Computed values

## WC-type tungsten mononitride
r2SCAN results
mean Fermi velocity: 7.230 10⁵ m/s

## tin bismuth bromide (SnBiBr) (P3m1)
PBEsol results
mean Fermi velocity: 3.648 10⁵ m/s